First-principles data

r²SCAN gives In2 Mo3 O12 (Pbcn, no. 60) an E_form of -2.04 eV atom⁻¹.
r²SCAN+U gives a random substitutional alloy of YCr0.5P0.5O4 (I4122, no. 98) an E_form of -3.09 eV atom⁻¹.
r²SCAN gives a random substitutional alloy of ZnSe0.891S0.109 (F-43m, no. 216) an E_form of -0.86 eV atom⁻¹.
r²SCAN predicts that cubic LaAlO3 (Pm-3m, no. 221) has an E_form of -3.61 eV atom⁻¹. When La2Al2O6 (R-3c) is measured, the formation enthalpy is -3588 kJ/mol, or -3.7185 eV/atom (298 K).
r²SCAN+rVV10 gives a random substitutional alloy of Sn0.486Ba0.514Te (Fm-3m, no. 225) an E_form of -1.17 eV atom⁻¹.
r²SCAN predicts that Bi2 Mo3 O12 (P21/c, no. 14) has an E_form of -1.91 eV atom⁻¹.
r²SCAN+rVV10 predicts that Br1 Cu1 Se2 (P21/c, no. 14) has an E_form of -0.24 eV atom⁻¹.
r²SCAN predicts that CoPt3 (Pm-3m) has an E_form of -0.13 eV atom⁻¹.
r²SCAN gives a random substitutional alloy of Ti2InN0.25C0.75 (P63/mmc, no. 194) an E_form of -0.91 eV atom⁻¹.
r²SCAN gives C3 N1 Ta4 (Pm-3m, no. 221) an E_form of -0.77 eV atom⁻¹.
r²SCAN+U predicts that a random substitutional alloy of Ni1.25Mg0.75V2O7 (P21/c, no. 14) has an E_form of -2.25 eV atom⁻¹.
r²SCAN gives a random substitutional alloy of CuAl0.125In0.875Se2 (I-42d, no. 122) an E_form of -0.58 eV atom⁻¹.